According to SCAN, cubic perovskite BaNbO<sub>3</sub> has an electronic density of states near the Fermi level (within about 0.2 eV) of 0.252 states/eV per atom.